Simulation summary

| Formula | Space group | Functional | Mean linear thermal expansion at 300 K by r2SCAN [10⁻⁶/K] | Mean linear thermal expansion from 300 to 1000 K by r2SCAN [10⁻⁶/K] | Mean Grüneisen parameter at 300 K by r2SCAN | Thermal pressure coefficient at 300 K by r2SCAN [MPa/K] |
|---|---|---|---|---|---|---|
| AlTaO₄ | I4₁md, #109 | r²SCAN, quasi-harmonic to first order | 4.8 | 6.3 | 1.17 | 3.33 |
| TiTa₃Al₃ | P-6m2, #187 | r²SCAN, quasi-harmonic to first order | 7.7 | 8.2 | 1.63 | 3.76 |